Computed values

We ran PET-MAD-S 1.6 (machine-learned potential) on trigonal MoWC in P-3m1, trigonal and found that its ΔEf is -0.05 eV/atom. When monoclinic GaAlRbCsS4 in C2, monoclinic is calculated with optB88-vdW, the ΔEf is -1.46 eV/atom. We ran SCAN+rVV10 on monoclinic ordered Ga0.5Al0.5P in P2/m, monoclinic (remark: doubtful: it includes the strain energy of another functional's geometry) and found that its ΔEf is -0.36 eV/atom. When tetragonal TiZnAg2Te4 in I-4, tetragonal is calculated with HSE06, the ΔEf is -0.45 eV/atom. We ran optB86b-vdW on tetragonal TaLiNa2S4 in P-42m, tetragonal and found that its ΔEf is -1.19 eV/atom. When orthorhombic SnZnAuTi in Pmmm, orthorhombic is calculated with r²SCAN+SOC, the ΔEf is -0.29 eV/atom. When NaCl-type SnSb is calculated with r2SCAN, the ΔEf is 0.03 eV/atom. When trigonal PtRbO6Br in P312, trigonal is calculated with r2SCAN, the ΔEf is -0.38 eV/atom. We ran PET-OMAD-S+D3(BJ) (machine-learned potential) on trigonal Sn2HfS3Se3 in P3m1, trigonal and found that its ΔEf is -0.81 eV/atom. When CsGaC2S6 in R-3 is calculated with r2SCAN, the ΔEf is -0.24 eV/atom. We ran PET-OMAD-S (machine-learned potential) on orthorhombic PtLa2Si3 in Imm2, orthorhombic and found that its ΔEf is -1.00 eV/atom. We ran r2SCAN on B2 NiAl in Pm-3m and found that its ΔEf is -0.70 eV/atom. In experiments on it, the formation enthalpy is -120 kJ/mol (B2).